Simulation summary

| Compound | Space group | Functional | Result |
|---|---|---|---|
| orthorhombic ScFe4Si2 | Pnnm | r2SCAN | E_form -0.4 eV atom⁻¹ |
| tetragonal Zr12AgAl3(114) | P4/mmm | r2SCAN | work function Φ 4.0 eV |